HISS gives BaSrPdAg [F-43m] a lowest ω_opt(Γ) (< 0 if imaginary) of 41.37 1/cm.

r2SCAN+rVV10 predicts that H2Sn2SOI2 [Cm] has a lowest ω_opt(Γ) (< 0 if imaginary) of -67.80 1/cm.

rigid-ion Morse (force field) gives MgGeO3 [R32] a lowest ω_opt(Γ) (< 0 if imaginary) of 188.5 1/cm.

GGA-PBEsol predicts that Hf4Nb4MgIn [Cmmm] has a lowest ω_opt(Γ) (< 0 if imaginary) of 75.09 1/cm.

GGA-PBEsol predicts that LaHgHfAs3 [P21/m] has a lowest ω_opt(Γ) (< 0 if imaginary) of 47.15 1/cm.

PET-OMat-S (machine-learned potential) predicts that BaCu2TiTe3Se [P1] has a lowest ω_opt(Γ) (< 0 if imaginary) of 22.70 1/cm.

GGA-PBEsol predicts that AgHgPO4 [Pc] has a lowest ω_opt(Γ) (< 0 if imaginary) of 27.55 1/cm.

r²SCAN gives Na2ScInBr6 [R3] a lowest ω_opt(Γ) (< 0 if imaginary) of 37.32 1/cm, a mean electronic dielectric constant ε∞ of 3.680 and a zero-frequency electronic refractive index (directional average) of 1.918.

GGA-PBEsol predicts that NbRhCoZn [I-4m2] (at 20 GPa) has a lowest ω_opt(Γ) (< 0 if imaginary) of 188.1 1/cm.

r²SCAN gives Al6AsP2Sb3 [C2/m] a lowest ω_opt(Γ) (< 0 if imaginary) of 80.39 1/cm.

r²SCAN gives Mg2V2O7 [P-1] (+0.8% uniaxial strain along [100]) a lowest ω_opt(Γ) (< 0 if imaginary) of 67.56 1/cm, a mean electronic dielectric constant ε∞ of 3.769 and a zero-frequency electronic refractive index (directional average) of 1.941.

r²SCAN predicts that Si3C [P-3m1] (+1% uniaxial strain along [11-20]) has a lowest ω_opt(Γ) (< 0 if imaginary) of 97.97 1/cm.

MACE-MPA-0 (machine-learned potential) predicts that TiCu4ZnAl2 [P4/mmm] has a lowest ω_opt(Γ) (< 0 if imaginary) of 80.13 1/cm.

GGA-PBEsol predicts that Sr2HfS4 [I4/mmm] has a lowest ω_opt(Γ) (< 0 if imaginary) of -62.74 1/cm.

rVV10 gives Bi2Sb2S3Te3 [R-3m] (+2.25% shear strain between [1-100] and [0001]) a lowest ω_opt(Γ) (< 0 if imaginary) of 15.63 1/cm.

HSE gives MgGd3O [Pm-3m] (remark: not the ground state) a lowest ω_opt(Γ) (< 0 if imaginary) of 89.54 1/cm.